DFT results

## solid Bi(iPr)3, molecular crystal, space group Pc, 2 formula units per primitive cell
PBE0-D4//rev-vdW-DF2 results
remark: the same calculation in rev-vdW-DF2 missed its lab check on differences between like compounds
ΔH_subl at T = 298 K: 71.2 kJ/mol